Calculated properties

r2SCAN gives cubic Ga2Co3V3 [#224] a local magnetic moment on Co of 1.04 μ_B.

r²SCAN+rVV10 predicts that BaSnAsO [P63mc] has a volume-normalized absorption cross section of a small nanosphere in water (400–700 nm) of 12 μm²/μm³ and a volume-normalized absorption cross section of a small nanosphere in water (700–1350 nm) of 12 μm²/μm³.

r2SCAN predicts that rhombohedral Pd3Ba4 [#166] has a product of resistivity and electron mean free path along the least favourable axis of 40.7 ×10⁻¹⁶ Ω m².

r2SCAN gives tetragonal Au4MnY [#123] an avg. Bader charge (Y) of 1.79 e, an avg. Bader charge (Mn) of 1.05 e and an avg. Bader charge (Au) of -0.71 e.

r2SCAN predicts that tetragonal Al4Ag [#139] has an Ag 4d orbital occupancy per atom of 9.7, a centroid of the occupied Ag 4d PDOS (EF = 0) of -6.00 eV, an Al 3p orbital occupancy per atom of 2.2 and a centroid of the occupied Al 3p PDOS (EF = 0) of -4.46 eV.

r2SCAN gives tetragonal PtNi2Co [#123] a DOS at EF with SOC of 0.90 per eV per atom and a binding energy per atom relative to free atoms (SOC included) of 4.81 eV atom⁻¹.

r2SCAN predicts that LaAu2Ge [P63/mmc] has a La 5d orbital occupancy per atom of 2.1, a centroid of the occupied La 5d PDOS (EF = 0) of -2.78 eV, a La 4f orbital occupancy per atom of 0.2, a centroid of the occupied La 4f PDOS (EF = 0) of -2.45 eV, an Au 5d orbital occupancy per atom of 9.6 and a centroid of the occupied Au 5d PDOS (EF = 0) of -4.67 eV.

r²SCAN shifted to the HSE06 gap predicts that rhombohedral CdK4F6 [#167] has a static index of refraction (electronic only) of 1.43, an ε_inf of 2.05, an index of refraction at 589 nm of 1.44, a static electronic birefringence of 0.006, a birefringence Δn at 589 nm of 0.006 and an Abbe number Vd of 88.

r²SCAN+rVV10 gives monoclinic U2PaCs3As6 [#12] a ΔE_hull of 42 meV per atom, an atomisation energy per atom of 4.17 eV atom⁻¹, a crystallographic density Dx of 6.59 g/cm3 and a ΔEf with SOC of -0.896 eV atom⁻¹.

r2SCAN predicts that monoclinic Zr3Ba2O8 [#12] has an electron effective mass at 10° from the c axis of 1.0 mₑ, an electron mass parallel to the b-axis of 1.9 mₑ and a me* at 10° from the (100) plane normal of 2.8 mₑ.

r2SCAN gives orthorhombic Zn8PdNi2 [#65] a wavelength of the reflectance dip of 480 nm and a dip reflectance of 48 %.

r²SCAN+U gives cubic Mn2La2O7 [#227] a depth of the other spin channel's band edge below the valence band maximum of 0.11 eV and an opposite-spin CBM relative to the overall CBM of 1.75 eV.

r2SCAN gives triclinic RbCs2IF6 [#2] an average Bader volume of Cs of 35.5 Å3, an average Bader volume of Rb of 26.8 Å3, an average Bader volume of I of 26.6 Å3 and an average Bader volume of F of 17.8 Å3.

r²SCAN+U+rVV10 shifted to the HSE06 gap predicts that RbBiNiCl6 [P312] has a direct absorption onset at α = 1 μm⁻¹ of 4.79 eV, a computed absorption threshold measured from the band-gap energy of 0.73 eV, a direct absorption onset at α = 10 μm⁻¹ of 4.94 eV, a direct optical absorption coefficient α at λ = 589 nm of 0.00 per μm and an ideal solar cell efficiency η (thickness L = 0.5 μm, direct absorption) of 0.0 %.

r2SCAN gives tetragonal Ir4MnTi3 [#123] a local magnetic moment on Mn of 3.97 μ_B and a local magnetic moment on Ir of 0.42 μ_B.

r2SCAN predicts that monoclinic SnGaAg [#8] has a CIELAB lightness L* of 91, a CIE 1976 a* coordinate of 0.00, a b* of 0.00 and a metric chroma C*ab of 0.00.